DFT results

Crystal; Space group; Case; Theory; Remark; Defect formation energy [eV]
LaYP2; P4/mmm, no. 123; neutral La vacancy (VLa), 32-atom cell, from the pure elements; DFT-HSE06; doubtful: it includes the strain energy of another functional's geometry; 8.2
In4GaAs3Sb2; Cm, no. 8; neutral Sb vacancy (VSb) (next to 1 Ga and 3 In), 30-atom cell, from the pure elements; SevenNet-l3i5 (machine-learned potential); -; 1.4
PdPtGe; P31m, no. 157; neutral Pt-on-Ge antisite defect (PtGe) (next to 3 Pd and 6 Pt), 27-atom cell, from the pure elements; DFT (LDA); doubtful: it includes the strain energy of another functional's geometry; 3.1
HfCu2Al; P6_3/mmc, no. 194; neutral Al-on-Hf antisite defect (AlHf), 32-atom cell, from the pure elements; PET-OMAD-S (machine-learned potential); -; 1.2
RbKAuP; Ama2; neutral Rb-on-Au antisite, 32-atom cell, from the pure elements; DFT-HSE06; doubtful: it includes the strain energy of another functional's geometry; 2.4
Sn2Ge5; P1, no. 1; neutral Ge-on-Sn antisite defect (GeSn) (site 2 of 4), 28-atom cell, Sn-rich; r2SCAN+SOC; doubtful: it includes the strain energy of another functional's geometry; -0.1
Ba2ZrS2Te2; I4/mmm; neutral He interstitial, 35-atom cell, from the pure elements; DFT-r2SCAN; -; 0.6
Y6GaAs2Se3; C2/m, no. 12; neutral Ga-on-Se antisite defect (GaSe) (site 1 of 2), 36-atom cell, from the pure elements; DFT-HSE06; doubtful: it includes the strain energy of another functional's geometry; 3.3
HgZn3SSe3; P1, no. 1; neutral Hg-on-Zn antisite defect (HgZn) (next to 2 S and 2 Se), 32-atom cell, from the pure elements; DFT-HSE06; -; 1.3
Ti2ZnAl3; P63/mmc; neutral Ti vacancy, 36-atom cell, from the pure elements; vdW-DF2; doubtful: it includes the strain energy of another functional's geometry; 1.8
Ga5Al2P4Sb3; Cm, no. 8; neutral P vacancy (VP) (site 4 of 4), 42-atom cell, from the pure elements; DFT (LDA); doubtful: it includes the strain energy of another functional's geometry; 3.0
NbWTi2O8; Cmm2, no. 35; neutral Ti vacancy (VTi) (site 2 of 2), 24-atom cell, from the pure elements; DFT-HSE06; doubtful: it includes the strain energy of another functional's geometry; 3.7
Mg15Mn; P-6m2; neutral Mg vacancy (site 2 of 5), 48-atom cell, Mg-rich; DFT-PBEsol; -; 0.8
YAlCO; P63mc; neutral C vacancy, 32-atom cell, from the pure elements; DFT-PBEsol; -; 2.3
cadmium sulfide; R3m, no. 160; neutral O interstitial (O_i), 40-atom cell, S-rich; DFT-HSE06; -; 0.4
Sc6Sb2As3Te; C2/m; neutral Sc vacancy (next to 3 As, 1 Sb and 2 Te), 36-atom cell, from the pure elements; MACE-MPA-0 (machine-learned potential); -; 2.8